Task: estimate the DFT (r2SCAN) result for a neutral Al vacancy (next to 4 As) in Ga3Al2PAs4 (space group P1) (30-atom cell).
Answer: mean radial displacement of the defect's first coordination shell (positive outward) -0.163 angstrom and max. displacement of host atoms 0.236 angstrom